According to r2SCAN+rVV10, Cd2P2Se6 (cadmium phosphorus triselenide) in R-3, rhombohedral has an average QTAIM atomic volume of Cd of 17.9 Å³, an average QTAIM atomic volume of P of 15.0 Å³ and an average QTAIM atomic volume of Se of 30.4 Å³.

According to r²SCAN, V2SiO7 in P63/m has a distance to the convex hull of 52 meV/atom, an E_coh of 5.98 eV per atom and a ρ of 2.74 g/cm3.

According to r²SCAN, Zr4PdPt in Cmmm has a calculated energy band gap of 0.00 eV.

According to r2SCAN+rVV10, Rb3SrCd2Cl9 in P-3m1, trigonal has a distance between the nearest cadmium and chlorine atoms of 2.57 Å, a distance between the nearest strontium and chlorine atoms of 2.79 Å and a distance between the nearest rubidium and chlorine atoms of 3.56 Å.

At the r2SCAN+rVV10 level, vacancy-ordered double perovskite Cs2TeBr6 in Fm-3m shows a ΔHf of -1.25 eV per atom.

At the r²SCAN level, Y4IrGa12 in Im-3m shows a shear modulus of 60.2 GPa, a Young modulus of 148 GPa, a Poisson's ratio of 0.23, a ρ of 7.33 g/cm3, an incompressibility K of 91.0 GPa and a universal anisotropy of 0.00.

According to r²SCAN, Y2AuIn in Fm-3m, cubic has a Drude plasma frequency of 3.92 eV, an rms electron group velocity at EF of 5.58 ×10⁵ m/s and a ρ0λ product of 18.9 ×10⁻¹⁶ Ω m².

At the r2SCAN+rVV10 level, C22H24Cd2N6O14 in P-1, triclinic shows a calculated Eg^dir of 3.29 eV.